DFT results

According to r2SCAN+rVV10, C17H14O3 (P-1, #2) has a mean C Bader volume of 10.0 Å3, a mean H Bader volume of 6.2 Å3 and a mean O Bader volume of 15.2 Å3.